With Buckingham (force field), we obtain for TiO₂ [P3₁21] ((0001) in-plane biaxial strain of -1%) an energy relative to the unstrained cell of 0.490 meV/atom and a mean in-plane stress, positive in tension of -0.359 GPa.

With HSE06@PBE, we obtain for HfSn3S2Se6 [P3m1] (+1.6% biaxial strain in the (0001) plane, other dimensions held) a theoretical smallest direct gap of 1.589 eV.

With SCAN, we obtain for orthorhombic PtSi [Pnma] a density of states within about 0.2 eV of the Fermi level of 0.223 states/eV per atom.

Calculations on a 2D form of VOCl (under an in-plane biaxial strain of +2.4%) with DFT (PBEsol) yield a density of states within about 0.2 eV of the Fermi level of 0.763 states/eV per atom, a spin polarisation near the Fermi level of 99.55 %, a largest spin moment on one atom of 1.856 μB and a mean in-plane stress, positive in tension of 3.717 N/m.

With MACE-MPA-0 (machine-learned potential), we obtain for AuNi3In2 [P-6m2] a lowest optical phonon at the zone centre (negative if imaginary) of -60.54 cm⁻¹.

Calculations on BaPbZr2O6 [Pmm2] with DFT (PBEsol) yield a volume of 14.6 Å³ per atom.

Calculations on In₃Ga₂P₂As₃ [R3m] ((0001) in-plane biaxial strain of +0.5%) with SevenNet-0 (machine-learned potential) yield an energy relative to the unstrained cell of 0.384 meV/atom and a mean in-plane stress, positive in tension of 0.472 GPa.

Calculations on Pb₂FeNbO₆ [P4/mmm] ((001) in-plane biaxial strain of -2.4%) with DFT (PBE) (remark: not the ground state; doubtful) yield an energy relative to the unstrained cell of 13.26 meV/atom.

Calculations on SrTi₂SnO₆ [P4/mmm] with SCAN yield a volume of 11.9 Å³ per atom.

With DFT (PBEsol), we obtain for HfTiSnSiO₈ [I4̄m2] (at 16 GPa) a change in volume of -6.335 %.

Calculations on Hf3VS8 [P-3m1] (+2% biaxial strain in the (0001) plane) with LDA+U yield a largest spin moment on one atom of 1.815 μB.

With MACE-MPA-0 (machine-learned potential), we obtain for SrCaSn₂O₆ [Imm2] a volume of 13.4 Å³ per atom.

With HSE06@PBE, we obtain for In2SeS [R3m] (+2.25% biaxial strain in the (0001) plane, other dimensions held) a theoretical smallest direct gap of 0.654 eV.

Calculations on Sr₂HfPbO₆ [P4/m] with r2SCANh yield a theoretical smallest direct gap of 2.666 eV.

With DFT (PBEsol), we obtain for In2NAs [P3m1] (+1% biaxial strain in the (0001) plane) a density of states within about 0.2 eV of the Fermi level of 0.190 states/eV per atom, a mean Fermi velocity of 3.678 10⁵ m/s, an energy relative to the unstrained cell of 1.628 meV/atom and a mean in-plane stress, positive in tension of 1.271 GPa.

Calculations on AlB₂N₃ [Fmm2] with rVV10 yield a theoretical smallest direct gap of 3.646 eV.